First-principles data

compound & system & method & remark & mean length of the stretching bonds [Å] \\
\hline
(101)-oriented alpha-cristobalite SiO₂ with 4.9 Q3 Si-OH surface sites per nm² & band of the Si-O stretch of OH bonded to Hf and Si (one mode per cell) at the reacting site after the step Hf-O-H* + TiCl4 → Hf-O-TiCl3* + HCl (earlier: HfCl4 binds at O-H and loses Cl as HCl, then H2O replaces the grafted group's Cl with OH, releasing HCl (three times)), 1.6 nm² cell & GGA-PBEsol & the product may have lower forms & 1.695 \\